Simulation summary

Compound & Space group & Functional & DOS(E$_F$) [per eV per atom] \\
\hline
AgAuF & P3m1 & DFT (r2SCAN) & 0.12 \\
Ni2PdAs & Cmcm & DFT (r2SCAN) & 0.47 \\
Pt$_7$Ag$_3$ & Amm2 & DFT (r2SCAN) & 0.98 \\
Cu$_4$AgAl$_3$ & Pmma & DFT (r2SCAN) & 0.22 \\
LuRhIn & Pnma & DFT (r2SCAN) & 0.44 \\
HfZrFeRu & F-43m & DFT (r2SCAN) & 0.36 \\
La$_2$RhPtZn$_4$ & Amm2 & DFT (r2SCAN) & 0.45 \\
TiRhSn & P6$_3$/mmc & DFT (r2SCAN) & 0.49 \\